| compound | symmetry | case | theory | remark | electron work function [eV] |
|---|---|---|---|---|---|
| trigonal Rh-Co compound Rh$_{5}$Co(10$\bar{1}$0) surface | #164 | 9.2 Å thick film | r2SCAN | - | 4.74 |
| orthorhombic Ba-Ni-Ga compound BaNiGa$_{2}$(001) surface | #63 | 14.1 Å thick film | TASK | - | 2.69 |
| orthorhombic strontium nickel germanide (SrNiGe$_{2}$) | #65 | (100)-oriented surface, 10.3 Å thick film | HSEsol | - | 3.62 |
| triclinic Ni-Cu compound Ni$_{2}$Cu$_{13}$(100) surface | #2 | 8.1 Å thick film | PBEsol | - | 4.70 |
| tetragonal nickel boride (Ni$_{3}$B) | #82 | (110)-oriented surface, 11.8 Å thick film | SOGGA | - | 5.01 |
| Al8Si | I4/mmm | (101) surface, 10.8 Å film | PBEsol | - | 4.26 |
| tetragonal ordered CoGa$_{0.8}$Al$_{0.2}$(101) surface | #123 | 8.3 Å thick film | r2SCAN | doubtful: the cell isn't fully relaxed | 4.25 |
| ScZr2Ni2 | P4/mbm | (101) surface, 10.4 Å film | PBEsol | - | 3.57 |
| tetragonal Hf-Cu-Ga compound Hf$_{4}$CuGa(101) surface | #124 | 6.1 Å thick film | PBEsol | - | 3.81 |
| orthorhombic niobium nickel germanide (NbNiGe) | #62 | (010)-oriented surface, 3.7 Å thick film | HSE06 | - | 4.42 |
| trigonal barium strontium palladium phosphide (BaSrPd$_{2}$P$_{2}$) | #164 | (11$\bar{2}$0)-oriented surface, 4.1 Å thick film | HSE06 | - | 2.47 |
| monoclinic platinum vanadium selenide (PtV$_{2}$Se$_{6}$) | #12 | sheet, 1 ML | r2SCAN | - | 5.60 |
| tetragonal Y-Ni-Zn compound YNi$_{2}$Zn$_{4}$(001) surface | #136 | 10.1 Å thick film | r2SCAN | - | 4.24 |
| Au6Ag2Ge | Cmmm | (010) surface, 14.1 Å film | HISS | - | 4.91 |
| CaLa3Pt2 | Pmc21 | (110) surface, 4.3 Å film | SG4 | - | 2.61 |
| rhombohedral Co-Pt-Ni compound CoPt$_{2}$Ni(11$\bar{2}$0) surface | #166 | 6.7 Å thick film | r2SCAN | - | 4.74 |
| rhombohedral Ni-Cu-Al compound NiCuAl$_{3}$(11$\bar{2}$0) surface | #160 | 5.5 Å thick film | LDA | - | 4.54 |
| monoclinic Ba-Pt-Au-Bi compound BaPtAuBi$_{2}$(100) surface | #11 | 10.0 Å thick film | r²SCAN+SOC | - | 3.64 |
| tetragonal ytterbium nickel phosphide (YbNi$_{2}$P$_{2}$) | #139 | (100)-oriented surface, 7.7 Å thick film | r2SCAN | - | 3.95 |
| tetragonal Sr-Ru-Ir-Ga compound SrRuIrGa$_{2}$(100) surface | #119 | 8.5 Å thick film | PBEsol | - | 3.89 |
| Ta3W5 | P4/mmm | (110) surface, 11.3 Å film | HSE06 | - | 4.88 |
| D019 TiCo$_{3}$(10$\bar{1}$0) surface | - | 8.7 Å thick film | BEEF-vdW | doubtful | 4.36 |
| Ti2TaW2Mo4 | C2/m | (001) surface, 6.7 Å film | r2SCAN | - | 4.62 |
| rhombohedral Pt-Ag compound PtAg(10$\bar{1}$1) surface | #166 | 9.6 Å thick film | HSE06 | - | 4.66 |